Calculated properties

When YAlO3 (space group P3m1, #156) ((0001) in-plane biaxial strain of -3%) is calculated with HSE06+BSE, the refractive index n at 589 nm with electron-hole interaction is 1.992. Experimentally, unstrained YAlO3 (Pnma) has a refractive index of 1.97 (mean index).
We ran HSE06 on MgZn2CdTe4 (space group Pm) and found that its crystal density is 5.098 g/cm3, its average nearest-neighbour interatomic distance is 2.698 Å, its cell length a is 6.326 Å, its unit-cell parameter b is 4.462 Å, its lattice parameter c is 8.977 Å and its conventional unit-cell parameter β is 90.03 degrees.
We ran vdW-DF-C09 on NbIr2 (space group Cmcm, #63) and found that its density of electronic states g(E) within roughly 0.2 eV on either side of the Fermi level is 0.763 states/eV per atom.
We ran r²SCAN on PbGe8Si3 (space group P3m1, #156) (under 2 GPa pressure) and found that its cell length a is 3.985 Å, its lattice parameter c is 19.84 Å, its crystal density is 5.310 g/cm3, its average nearest-neighbour interatomic distance is 2.424 Å, its minimum first-shell coordination distance d_min of Ge is 2.377 Å and its first-shell Ge bond distance (max.) is 2.682 Å.
When Ba3MoO6 (space group C2/m, #12) is calculated with HSE06, the compression modulus is 98 GPa.
We ran r²SCAN on CdZn2SSe2 (space group Cm, #8) and found that its effective mass of electrons is 0.13 m_e.
We ran PET-MAD-S 1.6+D3(BJ) (machine-learned potential) on MgLaCuP2 (space group P3m1) and found that its lowest q = 0 optical phonon frequency ν_opt (minus sign if imaginary) is 99.70 1/cm.
When Ag4Au2In (space group Cm) is calculated with GGA-PBEsol, the compression modulus is 124 GPa.